Computed values

At the r²SCAN+D3(BJ)-ATM level, cubic In3 Zn1 (space group Pm-3m) (remark: doubtful) shows a density of states within about 0.2 eV of the Fermi level of 0.367 states/eV per atom and a mean Fermi velocity of 15.85 10⁵ m/s. According to LDA, IrCuAl2 (space group P-6m2) has a density of states within about 0.2 eV of the Fermi level of 0.529 states/eV per atom and a mean Fermi velocity of 5.022 10⁵ m/s. At the r²SCAN level, orthorhombic Au1 Pt1 Rh1 Sc1 (space group Pmmm) shows a density of states within about 0.2 eV of the Fermi level of 0.747 states/eV per atom and a mean Fermi velocity of 3.506 10⁵ m/s. According to HSE06, Pd2AgZn6 (space group P-62m) has a density of states within about 0.2 eV of the Fermi level of 0.237 states/eV per atom.